First-principles data

reaction Ru(CH3NC(CH3)NCH2)(Me-amd)* → Ru(Me-amd)* + CH3NC(CH3)NCH2* on Ru(10-11), Me-amd: N,N'-dimethylacetamidinate by optB88-vdW//rev-vdW-DF2 (remark: the same calculation in rev-vdW-DF2 missed its lab check; the barrier may be too low, as DFT didn't follow the whole path) => activation barrier from the adsorbed reactant 1.09 eV
Al–H bond cleavage in AlH(N(CH3)2)* to form Al(N(CH3)2)* and H* on Mo(110) by RPBE//rev-vdW-DF2 (remark: a bond is so stretched that an adsorbate may be little more than its pieces) => activation barrier from the adsorbed reactant 0.00 eV
reaction Rh(acac)(cod)* → Rh(cod)* + acac* on Rh(111), acac: acetylacetonate, cod: 1,5-cyclooctadiene by r2SCAN+rVV10//rev-vdW-DF2 (remark: the same calculation in rev-vdW-DF2 missed its lab check; the slab's lower magnetic state isn't used) => activation barrier from the adsorbed reactant 0.48 eV, energy of the transition state relative to the gas-phase reactant -2.90 eV